am-InGaZnO<sub>4</sub>, Ga atom (bonded to 5 O at 1.82 to 2.01 Å), pristine structure from quench run 8 by r2SCAN with semicore states (remark: such values missed their lab check; a learned potential made the glass) => quadrupole coupling C_Q of ⁷¹Ga 31.2 MHz
amorphous Ga-Zn oxide (Ga:Zn = 1:1), Ga atom (bonded to 4 O at 1.77 to 1.90 Å), defect-free, quenched sample 2 by LAK on r2SCAN geometries (remark: such values missed their lab check; a learned potential made the glass) => quadrupole coupling C_Q of ⁷¹Ga -16.9 MHz
amorphous mixed oxide of indium, gallium and zinc in the atomic proportions 3:1:2, Ga atom (bonded to 5 O; 3.66 Å from the defect) at interstitial H (charge -1; as H on metal; nearest metals In at 1.7 Å, Zn at 2.4 Å, Zn at 2.4 Å, Zn at 2.5 Å and In at 2.8 Å) by r2SCAN (remark: such values missed their lab check; a learned potential made the glass; usually not the lowest form at this charge; the sign means little, as η is near 1) => quadrupole coupling C_Q of ⁷¹Ga 9.6 MHz, field-gradient asymmetry η 0.91
amorphous mixed oxide of indium, gallium and zinc in the atomic proportions 2:1:1, Ga atom (bonded to 4 O; 3.97 Å from the defect) at an O vacancy holding one H (charge +1; as H on metal; the missing O was bonded to 1 In and 2 Ga; nearest metals In at 1.9 Å, Ga at 2.4 Å, Ga at 2.7 Å, Zn at 3.2 Å and Zn at 3.3 Å) by HSE06 on r2SCAN geometries (remark: such values missed their lab check; a learned potential made the glass) => quadrupole coupling C_Q of ⁷¹Ga -18.4 MHz
am-Ga<sub>2</sub>O<sub>3</sub>, Ga atom (with a share of the trapped electrons; neighbours O at 1.88, 1.98 and 2.04 Å; nearest metal Ga at 2.63 Å; 1.52 Å from the defect) at an O vacancy (charge 0; the missing O was bonded to 3 Ga; nearest metals Ga at 1.5 Å, Ga at 1.6 Å, Ga at 2.5 Å, Ga at 3.3 Å and Ga at 3.3 Å) by r2SCAN (remark: such values missed their lab check; a learned potential made the glass) => quadrupole coupling C_Q of ⁷¹Ga -29.0 MHz, field-gradient asymmetry η 0.73
amorphous In-Ga-Zn oxide (In:Ga:Zn = 4:2:3), Ga atom (bonded to 4 O; 3.61 Å from the defect) at interstitial H (charge -1; as H on metal; nearest metals In at 1.8 Å, In at 2.2 Å, Zn at 2.4 Å, In at 2.5 Å and In at 3.1 Å) by LAK on r2SCAN geometries (remark: such values missed their lab check; a learned potential made the glass; usually not the lowest form at this charge) => quadrupole coupling C_Q of ⁷¹Ga 15.2 MHz
non-crystalline In-Ga oxide of metal composition In:Ga = 1:2, Ga atom (bonded to 4 O and 1 H; to 4 O without the defect; 1.94 Å from the defect) at interstitial H (charge -1; as H on metal; nearest metals In at 1.8 Å, Ga at 1.9 Å, Ga at 3.2 Å, In at 3.3 Å and Ga at 3.7 Å) by HSE06 on r2SCAN geometries (remark: such values missed their lab check; a learned potential made the glass; usually not the lowest form at this charge) => quadrupole coupling C_Q of ⁷¹Ga 12.7 MHz
amorphous In-Ga oxide (In:Ga = 1:1), Ga atom (neighbours O at 1.82, 1.89, 1.98 and 2.05 Å; H at 1.66 Å; nearest metal Ga at 2.98 Å; 1.66 Å from the defect) at an O vacancy holding one H (charge +1; as H on metal; the missing O was bonded to 3 In and 1 Ga; nearest metals Ga at 1.9 Å, In at 2.2 Å, In at 2.5 Å, In at 2.8 Å and In at 3.2 Å) by LAK on r2SCAN geometries (remark: such values missed their lab check; a learned potential made the glass) => quadrupole coupling C_Q of ⁷¹Ga -15.4 MHz, field-gradient asymmetry η 0.46
amorphous In-Ga-Zn oxide (In:Ga:Zn = 5:1:3), Ga atom (bonded to 4 O at 1.81 to 1.92 Å), defect-free, quenched sample 3 by HSE06 on r2SCAN geometries (remark: such values missed their lab check; a learned potential made the glass) => quadrupole coupling C_Q of ⁷¹Ga 18.1 MHz
amorphous mixed oxide of indium, gallium and zinc in the atomic proportions 1:2:1, Ga atom (bonded to 4 O; 2.52 Å from the defect) at interstitial H (charge -1; as a hydroxyl; nearest metals Zn at 2.4 Å, Ga at 2.5 Å, Zn at 2.6 Å, Ga at 2.7 Å and Zn at 2.7 Å) by HSE06 on r2SCAN geometries (remark: such values missed their lab check; a learned potential made the glass; it may ionize in a larger cell; metals trap two of the electrons, and in HSE06 such forms are almost never as stable as charge +1) => quadrupole coupling C_Q of ⁷¹Ga 21.5 MHz
amorphous mixed oxide of indium, gallium and zinc in the atomic proportions 1:1:2, Ga atom (bonded to 4 O; 3.74 Å from the defect) at an O vacancy (charge 0; the missing O was bonded to 2 In and 2 Zn; nearest metals Zn at 1.7 Å, In at 2.2 Å, In at 2.6 Å, Zn at 3.0 Å and Ga at 3.1 Å) by r2SCAN (remark: such values missed their lab check; a learned potential made the glass) => quadrupole coupling C_Q of ⁷¹Ga 21.6 MHz, field-gradient asymmetry η 0.69
amorphous mixed oxide of indium, gallium and zinc in the atomic proportions 1:3:2, Ga atom (with a share of the trapped electrons; neighbours O at 1.87, 1.90 and 1.91 Å; nearest metal Zn at 2.51 Å; 3.59 Å from the defect) at an O vacancy holding one H (charge -1; as H on metal; the missing O was bonded to 2 In, 1 Ga and 1 Zn; nearest metals In at 2.0 Å, In at 2.2 Å, Ga at 2.2 Å, Zn at 2.3 Å and Ga at 3.5 Å) by r2SCAN (remark: such values missed their lab check; a learned potential made the glass; metals trap two of the electrons, and in HSE06 such forms are almost never as stable as charge +1) => quadrupole coupling C_Q of ⁷¹Ga 13.0 MHz, field-gradient asymmetry η 0.64
amorphous mixed oxide of indium, gallium and zinc in the atomic proportions 2:2:1, Ga atom (bonded to 4 O; 2.32 Å from the defect) at interstitial H (charge +1; as a hydroxyl; nearest metals Ga at 2.3 Å, Ga at 2.4 Å, Ga at 2.6 Å, Zn at 2.7 Å and In at 2.7 Å) by LAK on r2SCAN geometries (remark: such values missed their lab check; a learned potential made the glass) => quadrupole coupling C_Q of ⁷¹Ga 19.2 MHz
amorphous mixed oxide of indium, gallium and zinc in the atomic proportions 1:3:6, Ga atom (neighbours O at 1.80, 1.84 and 1.93 Å; H at 1.60 Å; nearest metal Zn at 2.95 Å; 1.6 Å from the defect) at interstitial H (charge -1; as H on metal; nearest metals Ga at 1.6 Å, Zn at 1.9 Å, Zn at 2.6 Å, Ga at 2.7 Å and Ga at 3.1 Å) by LAK on r2SCAN geometries (remark: such values missed their lab check; a learned potential made the glass; usually not the lowest form at this charge) => quadrupole coupling C_Q of ⁷¹Ga -21.9 MHz, field-gradient asymmetry η 0.61
amorphous Ga-Zn oxide (Ga:Zn = 5:1), Ga atom (bonded to 4 O at 1.84 to 1.97 Å), defect-free, quenched sample 2 by LAK on r2SCAN geometries (remark: such values missed their lab check; a learned potential made the glass; the sign means little, as η is near 1) => quadrupole coupling C_Q of ⁷¹Ga -21.1 MHz
amorphous In-Ga oxide (In:Ga = 1:5), Ga atom (with a share of the trapped electrons; neighbours O at 1.87, 1.95 and 2.02 Å; nearest metal Ga at 2.56 Å; 1.48 Å from the defect) at an O vacancy (charge 0; the missing O was bonded to 3 Ga; nearest metals Ga at 1.5 Å, Ga at 1.6 Å, Ga at 2.3 Å, In at 3.1 Å and Ga at 3.4 Å) by LAK on r2SCAN geometries (remark: such values missed their lab check; a learned potential made the glass; the sign means little, as η is near 1) => quadrupole coupling C_Q of ⁷¹Ga 22.7 MHz, field-gradient asymmetry η 0.88
amorphous mixed oxide of indium, gallium and zinc in the atomic proportions 2:3:1, Ga atom (bonded to 5 O; 3.81 Å from the defect) at an O vacancy (charge 0; the missing O was bonded to 2 In and 1 Ga; nearest metals In at 2.2 Å, In at 2.3 Å, Ga at 2.9 Å, In at 3.0 Å and Zn at 3.4 Å) by HSE06 on r2SCAN geometries (remark: such values missed their lab check; a learned potential made the glass; it may ionize in a larger cell) => quadrupole coupling C_Q of ⁷¹Ga 14.0 MHz